formula  space group  method  remark  formation enthalpy [eV per atom]
As3 Sc2 Y1  I4/mmm  GGA-PBEsol  -  -1.44
As2 Cd1 Pb1  Ama2  WC  -  0.08
Al4 Ta1 Zr1  F4̄3m  vdW-DF2  -  -0.35
Fe5 W1  P6̄2m  DFT-LDA  doubtful: it includes the strain energy of another functional's geometry  -0.05
Cu1 F6 In1 Rb1  P312  GGA-PBEsol  -  -2.23
LiKSO4  I-4  GGA-PBEsol  -  -1.98
Au1 In2 Ni2  P3m1  r²SCAN  -  -0.17
C2 Ga1 Nb3  P6₃/mmc  DFT-LDA  doubtful: it includes the strain energy of another functional's geometry  -0.65
NiAs-type ZrTe  -  GGA-PBEsol  -  -0.94
ordered SrNi₂Mg₁.₅Zn₁.₅  Cmmm  PET-OMat-S (machine-learned potential)  -  -0.15
Nb6 Pd7  R3̄m  vdW-DF2  doubtful: it includes the strain energy of another functional's geometry  -0.01
Nb1 Rh2 Ru2 W1  Imm2  r²SCAN  -  0.12
As1 Li1 Zn1  P6₃mc  HSE  doubtful: it includes the strain energy of another functional's geometry  -0.59
CoN  F-43m  MACE-MPA-0 (machine-learned potential)  -  0.07
Si1 V1  Fm3̄m  OFR2  -  0.03
Al5InN2As4  P3m1  HSE  doubtful: it includes the strain energy of another functional's geometry  -0.36
Cu2 O2 Se2 Sr2 Zn1  I4/mmm  HSE  doubtful: it includes the strain energy of another functional's geometry  -1.57
Ag1 Cu2 P1 Te4  I4̄2m  r²SCAN  -  -0.04
Hf1 Pt1 Ti2  Ama2  r2SCAN+rVV10  -  -0.63
Cd1 Cs2 H1 P1  P2₁/m  HSE  doubtful: it includes the strain energy of another functional's geometry  -0.28
Ba1 Fe1 O6 Te1  P312  rSCAN  doubtful: it includes the strain energy of another functional's geometry  -1.85
Cu2 V1  Immm  PET-OMat-S (machine-learned potential)  -  0.12
CaZnAs  C2/m  SCAN  doubtful: it includes the strain energy of another functional's geometry  -0.85
As1 Au5 Ti1  P4/mmm  GGA-PBEsol  -  -0.06
In1 Se1 Sn1  R3̄m  r2SCAN+D3(BJ)  -  -0.37
Bi2 Mg1 N1  P6₃/mmc  r²SCAN  -  0.57
C6H12N2O4  P-1  PBEsol+D3  doubtful: it includes the strain energy of another functional's geometry  -0.59
Cd1 Pb2 Sn1 Te4  R3m  TPSS  doubtful: it includes the strain energy of another functional's geometry  -0.35
B1 Ga1 In2 Sb4  I4̄2m  MS1  -  0.10
Cu1 Pt2  Fd3̄m  r²SCAN  -  0.21
Pb2SeS3  Pmc21  r²SCAN  -  -0.41
Fe3 Sn1 U2  P6₃/mmc  BEEF-vdW  doubtful: it includes the strain energy of another functional's geometry  -0.04